With MACE-MPA-0 (machine-learned potential), we obtain for tetragonal lead zirconium titanium oxide Pb3ZrTi2O9 in P4mm a Voigt–Reuss–Hill shear modulus of 23.32 GPa, an E_VRH of 62.28 GPa, a C11 of 165.0 GPa, a C12 of 79.73 GPa, a C13 of 49.97 GPa and a C33 of 44.99 GPa.
With DFT (PBEsol), we obtain for tetragonal potassium magnesium arsenide KMgAs in P4/nmm a Voigt–Reuss–Hill shear modulus of 19.39 GPa, an E_VRH of 47.65 GPa, a C11 of 70.03 GPa, a C12 of 8.12 GPa and a C13 of 16.66 GPa.
Experiment gives unstrained Zn (distorted hcp, P63/mmc) a density of 7.14 g/cm³ (298 K). Experiment gives unstrained Zn (hexagonal, P63/mmc) a = 2.665, c = 4.946 Å. With DFT (PBEsol), we obtain for hcp Zn (-2% strain applied along the [0001] axis) a lattice parameter a of 2.618 angstrom, a cell length c of 4.701 angstrom, a crystal density of 7.779 g cm⁻³, an avg. NN distance rNN of 2.618 angstrom, a distance from zinc to the closest atom in its first coordination shell of 2.618 angstrom and a longest center-to-vertex distance in the Zn coordination polyhedron of 2.795 angstrom.
With PBE+D3(BJ), we obtain for ZrSe2 in P-3m1 a V/N of 24.3 A^3/atom.